Si(100)-(2×1), with one H on each dimer atom, reaction Si-H* + HfI4 → Si-I* + HfHI3, 1.18 nm² cell by optB88-vdW//r2SCAN+rVV10 (remark: r2SCAN+rVV10 missed its lab check on barriers) => activation barrier (from the adsorbed state) 1.03 eV, transition-state energy (relative to the separated reactants) 0.39 eV